Simulation summary

NSc6Zr2(0 1 0) slab (space group C2/c), outermost layer 4 Sc, subsurface Sc2Zr2N by DFT-r2SCAN => outer atoms move out from slab middle (Sc) -0.04 Å
Ge3SiTi2(0 0 1) slab (space group Pmma), outermost layer Ge, subsurface Ti, pattern: 2 of 2 that end so by DFT-r2SCAN => outer atoms move out from slab middle (Ge) -0.07 Å
MgO4Sc2(1 1 1) slab (space group Fd-3m), outermost layer a half layer of Sc, subsurface Mg by DFT-r2SCAN => outer atoms move out from slab middle (Sc) -0.14 Å
La10S19(0 0 1) slab (space group P42/n), outermost layer 2 S, subsurface S by DFT-r2SCAN => outer atoms move out from slab middle (S) 0.01 Å
MoO12Sc6(11-20) slab (space group R-3), outermost layer Sc, subsurface O, O, Sc and O by DFT-r2SCAN => outer atoms move out from slab middle (Sc) -0.34 Å
C14 Fe2Hf(10-11) slab, outermost layer a half layer of Fe, subsurface 2 Fe by DFT-r2SCAN => outer atoms move out from slab middle (Fe) -0.19 Å
Sn4SrTe5(1 0 3) slab (space group Immm), outermost layer SnTe, subsurface SnTe and SrTe by r2SCAN+rVV10 => outer atoms move out from slab middle (Sn) -0.25 Å, outer atoms move out from slab middle (Te) -0.07 Å
AsCuGa2Te2(0 0 1) slab (space group I-4m2), outermost layer a half layer of Cu, subsurface Te by r2SCAN+rVV10 => outer atoms move out from slab middle (Cu) -1.21 Å
TiS2 (space group R-3m), (0001) surface, ending in S over Ti by r2SCAN+rVV10 => outer atoms move out from slab middle (S) 0.02 Å
HfInPd2(1 0 0) slab (space group Fm-3m), outermost layer a half layer of Pd, subsurface HfIn by DFT-r2SCAN => outer atoms move out from slab middle (Pd) -0.15 Å
CsCl-type LaMg(1 1 1) slab, outermost layer a half layer of Mg, subsurface La by DFT-r2SCAN => outer atoms move out from slab middle (Mg) -0.39 Å
SmBS3 (space group Pna21), (100) surface, ending in half a plane of S over Sm, B, S, S, S, S, B, Sm and 2 S by DFT-r2SCAN => outer atoms move out from slab middle (S) 0.07 Å